GGA-PBE run on zinc-blende InSb (F-43m) finished: unit-cell parameter a = 6.636 angstrom, ρ = 5.376 g/cc, mean distance to the closest neighbouring atom = 2.874 angstrom, average distance from In to its 4 nearest neighbors = 2.874 angstrom; vs experimental value: a = 6.479 Å (zincblende), density 5.77 g/cm³ (300 K)
PBE+D3(BJ) run on InS, sheet, two layers, parallel, S over S finished: unit-cell parameter a = 3.868 angstrom, mean distance to the closest neighbouring atom = 2.534 angstrom, distance between the outermost atomic planes = 13.99 angstrom, center-to-center interlayer distance = 8.800 angstrom
r²SCAN run on V₂CAs MAX phase finished: unit-cell parameter a = 3.113 angstrom, unit cell dimension c = 11.25 angstrom, ρ = 6.642 g/cc, mean distance to the closest neighbouring atom = 2.187 angstrom, average distance from As to its 6 nearest neighbors = 2.530 angstrom; vs experimental value: a = 3.11, c = 11.3 Å (MAX phase), density 6.63 g/cm³ (theoretical density from lattice parameters)
PBE+D3(BJ) run on InGaS2, sheet finished: unit-cell parameter a = 3.725 angstrom, mean distance to the closest neighbouring atom = 2.448 angstrom, distance between the outermost atomic planes = 4.951 angstrom
GGA-PBEsol run on NaLaTi2O6 (P4/mmm) finished: unit-cell parameter a = 3.851 angstrom, unit cell dimension c = 7.793 angstrom, ρ = 5.082 g/cc, mean distance to the closest neighbouring atom = 2.077 angstrom, average distance from Ti to its 6 nearest neighbors = 1.940 angstrom
GGA-PBEsol run on NiFe (P-6m2) finished: unit-cell parameter a = 2.472 angstrom, unit cell dimension c = 4.059 angstrom, ρ = 8.855 g/cc, mean distance to the closest neighbouring atom = 2.472 angstrom, average distance from Fe to its 12 nearest neighbors = 2.476 angstrom; vs experimental value: NiFe (tetrataenite, P4/mmm): density 8.275 g/cm³ (calculated from cell)
r²SCAN+D3(BJ) run on TaS2, sheet, two layers, parallel, S over a deeper S finished: unit-cell parameter a = 3.368 angstrom, mean distance to the closest neighbouring atom = 2.466 angstrom, distance between the outermost atomic planes = 8.970 angstrom, center-to-center interlayer distance = 5.933 angstrom
GGA-PBEsol run on CuAu-ordered Ga₂PAs (P4̄m2, No. 115) finished: unit-cell parameter a = 3.922 angstrom, unit cell dimension c = 5.548 angstrom, ρ = 4.774 g/cc, mean distance to the closest neighbouring atom = 2.388 angstrom, average distance from Ga to its 4 nearest neighbors = 2.402 angstrom
PBE+D3(BJ) run on GaSe, sheet, two layers, turned 180°, Se over a hollow finished: unit-cell parameter a = 3.773 angstrom, mean distance to the closest neighbouring atom = 2.461 angstrom, distance between the outermost atomic planes = 12.71 angstrom, center-to-center interlayer distance = 7.904 angstrom
PBE+D3(BJ) run on PtSSe, sheet, two layers, turned 180°, Se over S finished: unit-cell parameter a = 3.619 angstrom, mean distance to the closest neighbouring atom = 2.442 angstrom, distance between the outermost atomic planes = 8.698 angstrom, center-to-center interlayer distance = 6.125 angstrom
PBE+D3(BJ) run on VPO₃, two-dimensional structure, bilayer, parallel stacking, O above subsurface O (remark: doubtful: the cells may be in different spin or electronic states, so their differences needn't come from the stated change) finished: unit-cell parameter a = 5.001 angstrom, mean distance to the closest neighbouring atom = 1.691 angstrom, distance between the outermost atomic planes = 8.450 angstrom
GGA-PBE run on HgCdSSe (R3m, No. 160) finished: unit-cell parameter a = 4.313 angstrom, unit cell dimension c = 21.15 angstrom, ρ = 6.201 g/cc, mean distance to the closest neighbouring atom = 2.619 angstrom, average distance from Se to its 4 nearest neighbors = 2.685 angstrom